Simulation summary

Mg2O3Zn (Immm) by r2SCAN -> minimum matching area on 4H-SiC(0001) within 2% lattice mismatch 164 Å², lattice mismatch strain on 4H-SiC(0001) (best simple match) 3.0 %
CHf3Ni (Cmcm) by r2SCAN -> minimum matching area on 4H-SiC(0001) within 2% lattice mismatch 205 Å², lattice mismatch strain on 4H-SiC(0001) (best simple match) 10.1 %